Relaxed structures from a DFT study of Ge at the Σ3 (112)[1-10] symmetric tilt grain boundary in fcc Rh

They can include metastable forms and reference structures, such as a clean host or a free molecule. Learned potentials proposed many of the starting structures, and made any amorphous part.

A slab (1 Ge and 127 Rh atoms), relaxed in r2SCAN with the first 24 atoms held:
128
Lattice="5.3749 6.5829 0 -5.3749 6.5829 0 0 0 36.99" pbc="T T F"
Rh -4.706 7.118 16.522
Rh -2.018 7.118 16.522
Rh 0.669 7.118 16.522
Rh 3.356 7.118 16.522
Rh -0.675 2.756 17.149
Rh 2.013 2.756 17.149
Rh -0.675 9.339 17.149
Rh 2.013 9.339 17.149
Rh -2.019 4.884 17.958
Rh 0.669 4.884 17.958
Rh 3.357 4.884 17.958
Rh 0.669 11.467 17.958
Rh 0.669 1.593 19.028
Rh -2.018 8.175 19.028
Rh 0.669 8.175 19.028
Rh 3.356 8.175 19.028
Rh -3.362 6.047 19.837
Rh -0.675 6.047 19.837
Rh 2.013 6.048 19.837
Rh 4.7 6.047 19.837
Rh -2.019 3.826 20.464
Rh 0.669 3.826 20.464
Rh -2.018 10.409 20.464
Rh 0.669 10.409 20.464
Rh -3.363 5.003 6.497
Rh -0.675 5.003 6.497
Rh 2.012 5.003 6.497
Rh -0.675 11.586 6.497
Rh -4.708 7.145 7.216
Rh -2.021 7.145 7.216
Rh 0.667 7.145 7.216
Rh 3.354 7.145 7.216
Rh -0.676 2.736 7.862
Rh 2.012 2.736 7.861
Rh -0.676 9.319 7.861
Rh 2.012 9.319 7.861
Rh -2.019 4.941 8.714
Rh 0.668 4.941 8.714
Rh 3.355 4.941 8.714
Rh 0.668 11.523 8.714
Rh -3.364 7.163 9.509
Rh -0.676 7.163 9.509
Rh 2.011 7.163 9.509
Rh 4.699 7.163 9.509
Rh -2.019 2.762 10.22
Rh 0.669 2.762 10.22
Rh -2.019 9.345 10.221
Rh 0.669 9.345 10.221
Rh -3.362 4.943 11.012
Rh -0.674 4.943 11.012
Rh 2.013 4.943 11.012
Rh -0.675 11.526 11.012
Rh -4.706 7.135 11.808
Rh -2.019 7.135 11.808
Rh 0.669 7.135 11.808
Rh 3.356 7.135 11.808
Rh -0.675 2.758 12.543
Rh 2.013 2.758 12.543
Rh -0.674 9.341 12.543
Rh 2.013 9.341 12.543
Rh -2.019 4.953 13.348
Rh 0.669 4.953 13.348
Rh 3.356 4.953 13.348
Rh 0.669 11.536 13.348
Rh -3.362 7.14 14.149
Rh -0.675 7.14 14.149
Rh 2.013 7.14 14.149
Rh 4.7 7.14 14.149
Rh -2.018 2.742 14.849
Rh 0.669 2.742 14.849
Rh -2.018 9.325 14.849
Rh 0.669 9.325 14.849
Rh -3.363 4.951 15.679
Rh -0.675 4.952 15.679
Rh 2.013 4.951 15.679
Rh -0.675 11.534 15.678
Rh -0.674 1.659 21.314
Rh -3.365 8.24 21.306
Rh -0.674 8.241 21.306
Rh 2.016 8.24 21.307
Rh -4.706 6.033 22.137
Rh -2.017 6.033 22.137
Rh 0.667 6.033 22.137
Rh 3.356 6.033 22.138
Rh -0.675 3.847 22.838
Rh 2.014 3.847 22.834
Rh -0.675 10.428 22.834
Rh 2.012 10.43 22.835
Rh 0.671 1.658 23.642
Rh -2.016 8.242 23.636
Rh 0.666 8.243 23.636
Rh 3.354 8.241 23.642
Rh -3.361 6.041 24.442
Rh 2.011 6.041 24.442
Rh 4.7 6.046 24.447
Rh -0.675 6.049 24.451
Rh -2.02 3.843 25.179
Rh 0.67 3.843 25.179
Rh -2.018 10.422 25.177
Rh 0.669 10.422 25.177
Rh -3.377 8.231 25.947
Rh 2.026 8.231 25.947
Rh -0.674 1.653 25.981
Rh -0.675 8.238 25.973
Rh -4.702 6.053 26.764
Rh -2.014 6.052 26.771
Rh 0.663 6.051 26.771
Rh 3.352 6.053 26.764
Rh -0.675 3.861 27.484
Rh 2.015 3.865 27.48
Rh 2.009 10.449 27.481
Rh -0.675 10.45 27.479
Rh 0.684 1.649 28.278
Rh -2.016 8.22 28.271
Rh 0.665 8.22 28.27
Rh 3.34 8.232 28.277
Rh -3.364 6.029 29.106
Rh 2.012 6.028 29.106
Rh 4.699 6.023 29.125
Rh -0.675 6.038 29.156
Rh -2.039 3.846 29.774
Rh 0.689 3.845 29.774
Rh -2.012 10.446 29.772
Rh 0.66 10.446 29.772
Rh -0.676 1.718 30.486
Rh -3.369 8.285 30.508
Ge -0.676 8.291 30.459
Rh 2.017 8.286 30.507

A slab (1 Ge and 128 Rh atoms), relaxed in r2SCAN with the first 24 atoms held:
129
Lattice="5.3749 6.5829 0 -5.3749 6.5829 0 0 0 36.99" pbc="T T F"
Rh -4.706 7.118 16.522
Rh -2.018 7.118 16.522
Rh 0.669 7.118 16.522
Rh 3.356 7.118 16.522
Rh -0.675 2.756 17.149
Rh 2.013 2.756 17.149
Rh -0.675 9.339 17.149
Rh 2.013 9.339 17.149
Rh -2.019 4.884 17.958
Rh 0.669 4.884 17.958
Rh 3.357 4.884 17.958
Rh 0.669 11.467 17.958
Rh 0.669 1.593 19.028
Rh -2.018 8.175 19.028
Rh 0.669 8.175 19.028
Rh 3.356 8.175 19.028
Rh -3.362 6.047 19.837
Rh -0.675 6.047 19.837
Rh 2.013 6.048 19.837
Rh 4.7 6.047 19.837
Rh -2.019 3.826 20.464
Rh 0.669 3.826 20.464
Rh -2.018 10.409 20.464
Rh 0.669 10.409 20.464
Ge -2.018 9.463 5.868
Rh -3.362 5.004 6.486
Rh -0.676 5.004 6.485
Rh 2.003 4.958 6.452
Rh -0.665 11.541 6.452
Rh -2.02 7.186 7.077
Rh -4.723 7.139 7.2
Rh 0.683 7.139 7.2
Rh 3.355 7.128 7.194
Rh -0.687 2.738 7.868
Rh 1.967 2.737 7.9
Rh -0.63 9.32 7.902
Rh 2.023 9.32 7.867
Rh 0.669 4.942 8.701
Rh 3.356 4.943 8.71
Rh -2.019 4.956 8.702
Rh 0.668 11.525 8.702
Rh -3.358 7.169 9.481
Rh -0.682 7.169 9.481
Rh 2.006 7.163 9.493
Rh 4.704 7.163 9.493
Rh -2.019 2.758 10.226
Rh -2.018 9.345 10.235
Rh 0.652 2.765 10.25
Rh 0.686 9.348 10.251
Rh -3.359 4.946 11.012
Rh -0.677 4.946 11.012
Rh 2.012 4.943 11.006
Rh -0.673 11.526 11.006
Rh -4.706 7.133 11.803
Rh -2.019 7.138 11.792
Rh 0.669 7.134 11.803
Rh 3.356 7.138 11.799
Rh 2.01 2.759 12.547
Rh -0.671 9.342 12.548
Rh -0.681 2.758 12.554
Rh 2.019 9.341 12.554
Rh -2.018 4.959 13.344
Rh 0.67 4.955 13.347
Rh 3.356 4.955 13.345
Rh 0.668 11.537 13.346
Rh -3.361 7.142 14.144
Rh -0.676 7.142 14.144
Rh 2.011 7.14 14.143
Rh 4.702 7.141 14.143
Rh -2.018 9.325 14.85
Rh -2.018 2.741 14.852
Rh 0.67 2.743 14.852
Rh 0.668 9.326 14.852
Rh -3.361 4.952 15.677
Rh -0.676 4.953 15.677
Rh 2.013 4.952 15.677
Rh -0.674 11.536 15.676
Rh -0.675 1.658 21.308
Rh -3.362 8.241 21.308
Rh -0.675 8.241 21.308
Rh 2.013 8.241 21.308
Rh -4.706 6.031 22.138
Rh -2.019 6.031 22.138
Rh 0.669 6.031 22.138
Rh 3.356 6.031 22.138
Rh -0.675 3.846 22.839
Rh 2.013 3.846 22.838
Rh -0.675 10.429 22.838
Rh 2.013 10.429 22.839
Rh 0.669 1.659 23.639
Rh -2.019 8.242 23.639
Rh 0.669 8.242 23.639
Rh 3.356 8.242 23.64
Rh -3.362 6.045 24.444
Rh -0.675 6.045 24.444
Rh 2.013 6.045 24.444
Rh 4.7 6.045 24.444
Rh -2.019 3.839 25.18
Rh 0.669 3.839 25.18
Rh -2.019 10.422 25.18
Rh 0.669 10.422 25.18
Rh -0.675 1.647 25.976
Rh -3.362 8.229 25.976
Rh -0.675 8.23 25.976
Rh 2.013 8.23 25.976
Rh -4.706 6.048 26.768
Rh -2.019 6.048 26.768
Rh 0.669 6.048 26.768
Rh 3.356 6.048 26.768
Rh -0.676 3.867 27.479
Rh 2.011 3.867 27.479
Rh -0.676 10.45 27.479
Rh 2.011 10.45 27.479
Rh 0.668 1.643 28.275
Rh -2.019 8.226 28.275
Rh 0.668 8.226 28.275
Rh 3.356 8.226 28.275
Rh -3.363 6.022 29.128
Rh -0.676 6.022 29.128
Rh 2.011 6.022 29.128
Rh 4.699 6.022 29.128
Rh -2.021 3.848 29.773
Rh 0.667 3.848 29.773
Rh -2.021 10.431 29.773
Rh 0.667 10.431 29.773
Rh -0.675 1.706 30.492
Rh -3.363 8.289 30.492
Rh -0.676 8.289 30.492
Rh 2.012 8.289 30.492

A slab (1 Ge and 127 Rh atoms), relaxed in r2SCAN with the first 24 atoms held:
128
Lattice="5.3749 6.5829 0 -5.3749 6.5829 0 0 0 36.99" pbc="T T F"
Rh -4.706 7.118 16.522
Rh -2.018 7.118 16.522
Rh 0.669 7.118 16.522
Rh 3.356 7.118 16.522
Rh -0.675 2.756 17.149
Rh 2.013 2.756 17.149
Rh -0.675 9.339 17.149
Rh 2.013 9.339 17.149
Rh -2.019 4.884 17.958
Rh 0.669 4.884 17.958
Rh 3.357 4.884 17.958
Rh 0.669 11.467 17.958
Rh 0.669 1.593 19.028
Rh -2.018 8.175 19.028
Rh 0.669 8.175 19.028
Rh 3.356 8.175 19.028
Rh -3.362 6.047 19.837
Rh -0.675 6.047 19.837
Rh 2.013 6.048 19.837
Rh 4.7 6.047 19.837
Rh -2.019 3.826 20.464
Rh 0.669 3.826 20.464
Rh -2.018 10.409 20.464
Rh 0.669 10.409 20.464
Rh -3.363 5.001 6.495
Rh -0.675 5.001 6.495
Rh 2.012 5.001 6.495
Rh -0.675 11.584 6.495
Rh -4.708 7.143 7.213
Rh -2.021 7.143 7.213
Rh 0.667 7.143 7.213
Rh 3.354 7.143 7.213
Rh -0.676 2.734 7.858
Rh 2.012 2.734 7.858
Rh -0.676 9.317 7.858
Rh 2.012 9.317 7.858
Rh -2.019 4.938 8.712
Rh 0.668 4.938 8.712
Rh 3.355 4.938 8.712
Rh 0.668 11.521 8.712
Rh -3.364 7.161 9.507
Rh -0.676 7.161 9.507
Rh 2.011 7.161 9.507
Rh 4.699 7.161 9.507
Rh -2.019 2.76 10.219
Rh 0.669 2.76 10.219
Rh -2.019 9.342 10.219
Rh 0.669 9.342 10.219
Rh -3.362 4.941 11.01
Rh -0.675 4.941 11.01
Rh 2.013 4.941 11.011
Rh -0.675 11.524 11.01
Rh -4.706 7.133 11.806
Rh -2.019 7.133 11.807
Rh 0.669 7.133 11.806
Rh 3.356 7.133 11.806
Rh -0.675 2.756 12.542
Rh 2.013 2.756 12.542
Rh -0.675 9.339 12.542
Rh 2.013 9.339 12.542
Rh -2.019 4.952 13.347
Rh 0.669 4.952 13.347
Rh 3.356 4.952 13.347
Rh 0.669 11.535 13.347
Rh -3.362 7.139 14.148
Rh -0.675 7.139 14.148
Rh 2.013 7.139 14.148
Rh 4.7 7.139 14.148
Rh -2.018 2.741 14.848
Rh 0.669 2.741 14.848
Rh -2.019 9.324 14.848
Rh 0.669 9.324 14.848
Rh -3.362 4.95 15.678
Rh -0.674 4.95 15.678
Rh 2.013 4.95 15.678
Rh -0.674 11.533 15.678
Rh -0.675 1.659 21.308
Rh -3.362 8.242 21.308
Rh -0.675 8.242 21.309
Rh 2.013 8.242 21.308
Rh -4.707 6.031 22.134
Rh -2.018 6.033 22.137
Rh 0.67 6.031 22.133
Rh 3.356 6.03 22.136
Rh -0.674 3.847 22.839
Rh 2.015 3.844 22.837
Rh -0.677 10.427 22.837
Rh 2.011 10.429 22.84
Rh 0.668 1.655 23.635
Rh -2.019 8.244 23.644
Rh 0.668 8.238 23.635
Rh 3.356 8.24 23.643
Rh 2.012 6.044 24.444
Rh 4.701 6.045 24.444
Rh -3.361 6.05 24.443
Rh -0.676 6.05 24.442
Rh -2.019 3.849 25.185
Rh 0.659 3.842 25.158
Rh -2.019 10.429 25.189
Rh 0.677 10.426 25.157
Rh -0.676 1.653 25.975
Rh -3.366 8.236 25.974
Rh -0.673 8.236 25.973
Rh 2.013 8.236 25.975
Rh -4.706 6.047 26.766
Rh -2.019 6.039 26.766
Rh 0.669 6.046 26.766
Rh 3.356 6.051 26.769
Rh -0.67 3.869 27.474
Rh 2.02 3.858 27.499
Rh -0.684 10.442 27.498
Rh 2.005 10.453 27.474
Rh 0.664 1.639 28.277
Rh -2.02 8.231 28.257
Rh 0.671 8.222 28.276
Rh 3.354 8.234 28.281
Rh -3.362 6.04 29.125
Rh -0.676 6.039 29.126
Rh 2.011 6.03 29.123
Rh 4.701 6.032 29.124
Rh -2.021 3.863 29.778
Rh 0.633 3.855 29.778
Rh 0.7 10.438 29.777
Ge -2.019 10.494 29.797
Rh -0.678 1.722 30.505
Rh 2.012 8.306 30.504
Rh -3.326 8.385 30.483
Rh -0.713 8.382 30.482
